Na2Pd3P (P4332)
functional: RPBE
remark: −1.18 eV on another face
adsorption energy of OH by RPBE: -0.90 eV